r2SCAN-D4//ωB97X-D3(BJ) predicts that the gas-phase dipolar dissociation e⁻ + BCl<sub>2</sub>(NH<sub>3</sub>) → BCl<sub>2</sub>⁻ + NH<sub>3</sub>⁺ + e⁻ (remark: not checked against measurements) has a thermodynamic energy threshold E<sub>thr</sub> at 0 K of 9.94 eV.
CCSD(T)//ωB97X-D3(BJ) predicts that the bimolecular gas-phase exchange IrF<sub>6</sub> + AlH<sub>3</sub> → IrHF<sub>5</sub> + AlH<sub>2</sub>F (remark: not checked against measurements; strong spin-orbit coupling is left out) has a ΔH of reaction at 298 K of -211.9 kJ mol⁻¹.
ωB97X-D3(BJ) predicts that gaseous ScF3⁺ (doublet, cation of: scandium trifluoride) has a harm. freq. (mode 1/6, ascending) of 112 1/cm, a harm. freq. (mode 2/6, ascending) of 130 1/cm, a harm. freq. (mode 3/6, ascending) of 322 1/cm, a harm. freq. (mode 4/6, ascending) of 372 1/cm, a harm. freq. (mode 5/6, ascending) of 635 1/cm and a harm. freq. (mode 6/6, ascending) of 818 1/cm.
DD-PBE0 on HSE06 geometries predicts that O<sub>i</sub> in ferroelectric orthorhombic HfO<sub>2</sub> (charge +1, spin 1/2, about C1 symmetry, nucleus: O with 3 Hf at 2.06 to 2.16 Å, 3.38 Å from the atom with the most spin) (remark: this charge is never the stable one; the electron may be partly the host's own) has a ¹⁷O A<sub>iso</sub> of -4.30 MHz, an anisotropic ¹⁷O hyperfine coupling constant b (A∥ = a + 2b) of -4.21 MHz, a ¹⁷O C<sub>Q</sub> of 1.82 MHz and a net spin within the atom's Voronoi cell of 0.023 electrons.
scalar-relativistic r2SCAN predicts that an isolated pair of neutral Sc and Ga atoms (lowest electronic state found, spin-unrestricted) has a twice the total spin projection (2S_z) at 0.2 Å of 2, a twice the total spin projection (2S_z) at 0.25 Å of 4, a twice the total spin projection (2S_z) at 0.35 Å of 2, a twice the total spin projection (2S_z) at 0.4 Å of 2, a twice the total spin projection (2S_z) at 0.45 Å of 2 and a twice the total spin projection (2S_z) at 0.5 Å of 2.
rev-vdW-DF2 gives the band of the symmetric Ru-C stretch of CH bonded to two C and Ru (one mode per cell) at the reacting site after the step O-H* + Ru(EtCp)(dmpd) → O-Ru(EtCp)* + Hdmpd (dmpd = 2,4-dimethylpentadienyl) on α-cristobalite SiO2(101) with 4.9 single silanols per nm² (1.6 nm² cell) (remark: not checked against measurements; the product may have lower forms; less sure, as it couples to atoms that were held) an IR intensity per cell with the field normal to the surface of 1.4 km/mol.
harmonic transition-state theory on r2SCAN+rVV10//rev-vdW-DF2 predicts that the reaction MoBr4* → MoBr3* + Br* on Mo(110) precovered with 5.3 I per nm² (1.12 nm² cell) (remark: the same calculation in rev-vdW-DF2 missed its lab check on clean surfaces' barriers; the barrier may be too high, as the path starts above the reactants' lowest state; the layer rearranges into a higher form than its reference, and a lower one may exist; the barrier may be too low, as DFT didn't follow the whole path) has a log10 of the reactive sticking probability at 300 °C, assuming no blocking by the layer of 0.0.
ωB97M(2)//PBE0-D3(BJ) gives the gas-phase reaction Hf(MeCp)2Me(OMe) → Hf(MeCp)Me(OMe) + MeCp (remark: not checked against measurements) a BDE at 298 K of 413.5 kJ mol⁻¹.
DFT (PBEsol) gives N interstitial at the Σ3 (112)[1-10] symmetric tilt grain boundary in CsCl-type IrAl (1 solute atom per 0.88 nm²) (remark: not checked against measurements) an energy of the solute at its most stable segregation site minus that at an interstitial site in bulk IrAl of -1.96 eV.
r2SCAN+rVV10 predicts that one Ag atom on free-standing pristine monolayer WSe<sub>2</sub> in the 1H phase, under 6% biaxial tension (where the adatom comes to rest) (remark: the spin state depends on the k-mesh) has a m<sub>Hirshfeld</sub>(Ag) of 0.00 μ_B and a net magnetic moment (spin) of 1 μ_B.
DFT (r2SCAN) gives an O atom (bonded to 2 In and 2 Zn; 3.17 Å from the defect) at interstitial H (charge -1; as a hydroxyl; nearest metals Ga at 2.5 Å, In at 2.5 Å, In at 2.6 Å, In at 2.7 Å and Zn at 2.8 Å) in amorphous In-Ga-Zn oxide (In:Ga:Zn = 1:1:4) (remark: not checked against measurements; a learned potential made the glass; it may ionize in a larger cell; metals trap two of the electrons, and in HSE06 such forms are almost never as stable as charge +1; includes a lasting rearrangement of the glass; without the cell's charged background, about 0.2 eV higher per unit of positive charge; with the core hole its sign may differ) a ΔE<sub>B</sub>(O 1s, initial state) with respect to the pristine-film O average of -0.05 eV and an initial-state O 1s core-level binding energy shift relative to the same atom in the defect-free structure of -0.14 eV.
r2SCAN+rVV10 predicts that a free-standing (001) film of 6 cation layers cut from polar orthorhombic (Pca21) Hf0.5Zr0.5O2 (polar axis c, Hf and Zr in alternate planes, with 1 × (O replaced by 2 F) on each face per 26 Å² cell, faces named by its polarization as cut) (remark: not checked against measurements; the film left that phase as it relaxed, and what it became depends on the search) has a surface excess energy per unit area, averaged over the top and bottom surfaces and referenced to the crystal and free HF and H<sub>2</sub>O at 0 K of 0.206 J/m^2, a ΔE vs. bulk m-phase (P21/c) and free HF and H<sub>2</sub>O at 0 K of 95.9 meV per cation and a vacuum level on the side the polarization points toward minus that on the opposite side of -0.16 eV.
PBEsol on r2SCAN geometries predicts that Ge on Sb's site at the intrinsic stacking fault on (111) in GaSb (F-43m) (charge -1) (remark: not checked against measurements) has a dopant segregation energy at the site closest to the fault plane, taken from the side of the polar fault with the lower dopant energy, negative values meaning segregation is favored of 0.061 eV and a dopant segregation energy at the most favorable site near the fault, taken from the side of the polar fault with the lower dopant energy, negative values meaning segregation is favored of 0.033 eV.
RPBE//r2SCAN+rVV10 predicts that the etch reaction SnF4(s) + HNMe2(g) → SnF3(NMe2)(g) + HF(g) of solid SnF<sub>4</sub> (I4/mmm) (remark: only r2SCAN+rVV10 has a lab check's verdict) has an overall reaction energy per removed atom of 0.69 eV.
DFT (r2SCAN) gives an O atom (bonded to 1 In, 1 Ga and 1 Zn; 2.28 Å from the defect) at an O vacancy holding two H (charge +2; as one H on metal and a hydroxyl; the missing O was bonded to 2 Ga and 1 Zn; nearest metals Ga at 1.8 Å, Zn at 1.9 Å, Ga at 2.4 Å, In at 2.8 Å and Zn at 3.6 Å) in amorphous InGaZnO4 (cooled at 270 K/ps) (remark: not checked against measurements; a learned potential made the glass; includes a lasting rearrangement of the glass; without the cell's charged background, about 0.2 eV higher per unit of positive charge; with the core hole its sign may differ) a ΔE<sub>B</sub>(O 1s, initial state) with respect to the pristine-film O average of 0.28 eV and an initial-state O 1s core-level binding energy shift relative to the same atom in the defect-free structure of 0.44 eV.
LAK ΔSCF on r2SCAN geometries gives an O atom (neighbours Ga at 1.82 Å (which has 4 O), Ga at 1.88 Å (4 O), Zn at 1.99 Å (4 O); H at 2.27 Å; 2.27 Å from the defect) at interstitial H (charge -1; as H on metal; nearest metals Ga at 1.6 Å, Ga at 1.7 Å, Ga at 2.9 Å, Ga at 3.1 Å and Ga at 3.2 Å) in amorphous In-Ga-Zn oxide (In:Ga:Zn = 1:4:1) (remark: not checked against measurements; a learned potential made the glass; usually not the lowest form at this charge; without the cell's charged background, about 0.2 eV higher per unit of positive charge) a XPS chemical shift ΔE<sub>b</sub> of the O 1s level relative to its mean in the defect-free film of -0.67 eV.